DFT results

DFT (LDA) predicts that V2Sn2S3Se5 (space group Cm) has a net magnetization of 0.00 μ_B/atom.
hybrid DFT (HSE06) predicts that a neutral Se interstitial in Cd5Zn2S6Se (space group R3m) (42-atom cell) has a calculated max. energy gap near E_F of 1.202 eV and a calculated occupied-unoccupied gap of 1.202 eV.
DFT-PBEsol predicts that Hf2TiC3 (space group P-3m1) has a N(E) within ~0.4 eV of E_F of 0.163 states/eV per atom.
HSE03 predicts that neutral phosphorus on the cobalt site in RhCoP (space group P4/nmm) (24-atom cell) has a N(E) within ~0.4 eV of E_F of 0.322 states/eV per atom.
hybrid DFT (HSE06) gives gold at the silver position in Ag2HgSnSe2Te2 (space group C2) (1 in 8) (remark: doubtful: it includes the strain energy of another functional's geometry) a ΔE_sub of 0.47 eV.
DFT (LDA) gives the (0001) face of Ca3InN3 (space group P63/m) (7.5 Å film) a calculated direct gap E_g,dir of 1.005 eV.
DFT-PBEsol gives Ba2NbSnO6 (space group Fm-3m) a cell volume per atom of 14.7 Å^3/atom.
HSE12 gives the (110) face of Ni3Ga2Al (space group P4/mmm) (8.1 Å film) a calculated band gap of 0.00 eV.
DFT-PBEsol gives Rb2KCu3AsP (space group R3m) a mean high-frequency relative permittivity of 7.176 and an isotropically averaged refractive index n(λ → ∞) of 2.679.
DFT (LDA) gives the (10-10) surface of Ag2V3S6Se (space group P-62m) (14.1 Å film) a work function of 4.99 eV.
DFT-PBEsol gives the (11-20) face of Ti3Pt2NiGe3 (space group P3m1) (6.2 Å film) a work function of 4.34 eV.
DFT-PBEsol predicts that a neutral carbon vacancy defect (next to 3 Ta and 3 V) in Ta4VCrC4 (space group R-3m) (40-atom cell, from the pure elements) has an energy of formation of 1.39 eV.
DFT-PBEsol predicts that scandium at the iridium position in A15 Mo3Ir (1 in 8) has a ΔE_sub of 0.97 eV.
DFT (r2SCAN) gives W substituting for Co in CsCl-type CoSi (space group Pm-3m) (6.25% W) a unit-cell edge length a of 2.783 Å, a ⟨d⟩ from the doped site to its 8 NNs of 2.471 Å and a lattice volume change on a per-atom basis of 2.204 %.
MACE-MPA-0 (machine-learned potential) predicts that Zr5NbB4C (space group C2/m) has a bulk modulus B_0 of 163 GPa.
DFT-PBEsol predicts that the (11-20) face of Co4PtNi (space group P6/mmm) (6.0 Å film) has a N(E) within ~0.2 eV of E_F of 1.152 states/eV per atom, a DOS spin polarization near E_F of -74.47 % and a highest spin magnetic moment among all atomic sites of 1.913 Bohr magnetons.
MACE-MPA-0 (machine-learned potential) predicts that Ti6CON (space group P42nm) has a G_H of 100.8 GPa, a VRH Young's modulus of 259.8 GPa, a max. Γ phonon freq. (computed cell) of 605.9 cm-1 and a Poisson's ratio (Voigt–Reuss–Hill average) of 0.288.
hybrid DFT (HSE06) gives a neutral selenium vacancy defect in Sc2Se (space group P-3m1) (27-atom cell) a N(E) within ~0.4 eV of E_F of 0.894 states/eV per atom.
DFT (r2SCAN) predicts that a neutral gallium vacancy defect (site 4 of 4) in In2Ga4PAs5 (space group P3m1) (36-atom cell) has an average displacement of first-nearest-neighbor atoms away from the defect site of -0.583 Å and a maximum host-atom displacement of 2.168 Å.
DFT-PBEsol predicts that the (001) face of MnAu5Cu6 (space group Immm) (5.9 Å film) (remark: doubtful) has a DOS spin polarization near E_F of -5.35 %.
r2SCAN+SOC gives the (110) surface of K2NaIrH6 (space group Fm-3m) (8.5 Å film) a CBM depth below vacuum of 2.05 eV.
DFT-PBEsol gives the (100) face of CaMg5Ag2 (space group Immm) (5.4 Å film) a specific surface energy of 0.79 J/m^2.
vdW-DF-C09 predicts that the (110) face of ordered Hf0.5Ti1.5CN (space group P4mm) (10.9 Å film) has a work function of 3.27 eV.
DFT (r2SCAN) gives Ge substituting for Ga in LaZn5Ga2 (space group Immm) (1 in 8) a N(E) within ~0.4 eV of E_F of 0.248 states/eV per atom.
PBEsol+D3 predicts that neutral interstitial sodium in NaSrLaBr6 (space group P3) (27-atom cell) has a calculated max. energy gap near E_F of 3.816 eV and a calculated occupied-unoccupied gap of 0.064 eV.
DFT-PBEsol predicts that the (110) surface of La6Co2N (space group C2/m) (11.2 Å film) has a specific surface energy of 0.73 J/m^2.
r2SCAN+rVV10 gives the (10-10) surface of YNi2In (space group P63/mmc) (11.3 Å film) a N(E) within ~0.2 eV of E_F of 0.675 states/eV per atom.
DFT-PBEsol predicts that iron at the ruthenium position in TaRuP (space group Pnma) (1 in 8) has a ΔE_sub of -0.17 eV.
RPA@r2SCAN gives PtRh3Al4 (space group Im-3m) a heat of formation of -1.04 eV atom⁻¹.
DFT (LDA) gives CV2 (space group P-3m1) a N(E) within ~0.4 eV of E_F of 0.650 states/eV per atom.
hybrid DFT (HSE06) predicts that neutral silicon on the germanium site (site 2 of 4) in ordered Sn0.125Ge0.75Si0.125 (space group Amm2) (32-atom cell) has a calculated max. energy gap near E_F of 0.283 eV and a calculated occupied-unoccupied gap of 0.283 eV.
TPSSh gives a neutral Li interstitial in TiPtSi (space group Pnma) (24-atom cell) a calculated occupied-unoccupied gap of 0.000 eV.